Crystal; System; Theory; Remark; Median permeation barrier over 5 cells (highest point on the lowest-barrier path through the glass, relative to the free gas) [eV]; Median diffusion activation energy ED (5 cells, maximum along the most favourable pathway through the glass, measured from the most stable site) [eV]
SiO2 (amorphous, low density); one N2 molecule; r2SCAN on r2SCAN+rVV10 geometries; "not checked against measurements; the glass is a bond-switching model; in some cells one of the path's saddles is unconfirmed, so the barrier may be too low, or the top is approximate, as no saddle converged, or what the saddle joins is unconfirmed, or the barrier is only a lower bound for its path"; 0.14; 0.22